Simulation summary

## Cd1 In1 Pt4 Tm2 (space group P4/mmm)
DFT (PBE) results
remark: 4f moments left out
magnetic moment per atom: 0.00 Bohr magnetons per atom